sulfur dopant replacing germanium at site 7 of atomic plane 3 (coordinated by 2 Ge and 2 Si) at the interface between Si0.5Ge0.5 and amorphous Ti0.50(Si,Ge)0.50, wide sample 1 / r2SCAN (VASP, relaxed, force limit: 0.01) / segregation energy from the bulk -1.64 eV / shift of the electron barrier -0.377 eV / volume added by the dopant 2.26 Å³